First-principles data

Crystal, Space group, System, Theory, Remark, Result
Mg2ZnO3, I4/mmm, +1.6% uniaxial strain along [001], r2SCAN, -, "energy relative to the unstrained cell 1.596 meV/atom; uniaxial stress, positive in tension 3.430 GPa"
TaV₃P₂ (tantalum vanadium phosphide), I4mm, -, HSE06, without LO-TO splitting, top optical phonon 459 cm⁻¹
Hf2NSe, R3m, -, MACE-MPA-0 (machine-learned potential), -, bulk modulus 168 GPa
TiSnPtTe₆ (titanium tin platinum telluride), P3m1, -, r2SCAN+D3(BJ), -, energy of formation -0.4 eV per atom